SrPdF4 in I4/mcm, electrons in the conduction band / HSE06 + SOC / Seebeck coefficient S at T = 900 K and doping concentration 1e+18 cm⁻³: -790 uV/K / Seebeck coefficient S at T = 900 K and doping concentration 1e+19 cm⁻³: -591 uV/K / Seebeck coefficient S at T = 900 K and doping concentration 1e+20 cm⁻³: -393 uV/K / Seebeck coefficient S at T = 900 K and doping concentration 1e+21 cm⁻³: -200 uV/K